Calculated properties

baddeleyite (zirconium(IV) oxide), Nb at the Zr position complexed with a missing O atom (Nb_Zr–V_O), charge -1, spin 1, on the O site with 4 Zr at a mean 2.21 Å, about C1 symmetry, nucleus: O with 3 Zr at 2.14 to 2.23 Å and 1 Nb at 2.25 Å, 2.25 Å from the atom with the most spin; DD-PBE0 on HSE06 geometries; isotropic ¹⁷O hyperfine coupling a 1.37 MHz; axial ¹⁷O hyperfine coupling b (A∥ = a + 2b) 1.34 MHz; quadrupole coupling eQVzz/h of ¹⁷O -1.17 MHz; net spin on the atom (in its Voronoi cell) 0.061 electrons
α-SiO₂ (quartz) (101̄0) with 7.6 vicinal Si–OH per nm², etch step (*O)SiF3 + H2O(g) → *OH + SiF3(OH)(g) (H2O breaking the last Si-O back bond; once the site has reacted with 2 HF), A_cell = 1.31 nm²; r2SCAN+rVV10 (remark: charges from the smooth valence density); Bader charge of the reacting Si atom at the transition state 3.28 e; Bader charge of the reacting H atom at the transition state 0.66 e
zinc-blende gallium monophosphide in F4̄3m, Pd at the Ga position (Pd_Ga), charge 0, spin 3/2, about Td symmetry, nucleus: Ga with 4 P at 2.36 Å, 5.45 Å from the atom with the most spin, mean of 6 alike; r2SCAN on HSE06 geometries (remark: the ground state is unsure); net spin on the atom (in its Voronoi cell) 0.000 electrons
rutile germanium(IV) oxide in P4₂/mnm, Hg at the Ge position (Hg_Ge), N↑ − N↓ equivalent to 1 μB at q = +1 and 2 μB at q = 0; HISS (remark: such values missed their lab check); relaxation energy (charge +1, from the geometry of charge 0) 0.97 eV; Huang Rhys factor (charge +1, from the geometry of charge 0) 14; effective phonon energy (charge +1, along the +1/0 configuration coordinate) 63 meV; relaxation energy (charge 0, from the geometry of charge +1) 1.11 eV; Huang Rhys factor (charge 0, from the geometry of charge +1) 16; effective phonon energy (charge 0, along the +1/0 configuration coordinate) 63 meV
thermal ALD of W on W(110) from WOF4, then Zn(C2H5)2, doses: 10 Pa for 2 s then 100 Pa for 10 s, with 5 s purges; a mean-field microkinetic model on rev-vdW-DF2 (worse than guessing on published processes) (remark: this model missed its lab check; saturation is unsure, as dense layers rebuild the surface; no growth of W, with solid C favoured; that may be false, as this functional puts deposition too far uphill); net W growth per cycle (200 °C) 0.00 atoms/nm²; net W growth per cycle (300 °C) 0.00 atoms/nm²; net W growth per cycle (400 °C) 0.00 atoms/nm²
Zr(NMe2)4 adsorbed on bare GaN(10-10), coverage 0.55 per nm², intact; RPBE-D3//r2SCAN+rVV10 (remark: not checked against measurements; partly dissociated, with a bond stretched by over 18%); adsorption energy (negative if bound) -4.17 eV
HfO₂ (hafnium(IV) oxide) in Pca2₁, C at the O position complexed with La at the Hf position (C_O–La_Hf), charge 0, spin 1/2, on the O site with 4 Hf at a mean 2.18 Å, about C1 symmetry, nucleus: O with 1 C at 1.41 Å and 3 Hf at 2.27 to 2.32 Å, 1.41 Å from the atom with the most spin; r2SCAN on HSE06 geometries (remark: the electron may be partly the host's own); quadrupole coupling eQVzz/h of ¹⁷O -7.32 MHz; net spin on the atom (in its Voronoi cell) 0.128 electrons
In-Zn-O in the amorphous phase (In:Zn at. ratio 1:3), In atom (bonded to 6 O at 2.12 to 2.37 Å), quenched, defect-free, sample ID 5; DFT (r2SCAN) (remark: such values missed their lab check, which had only other elements; a learned potential made the glass); quadrupole coupling C_Q of ¹¹⁵In 133 MHz; field-gradient asymmetry η 0.61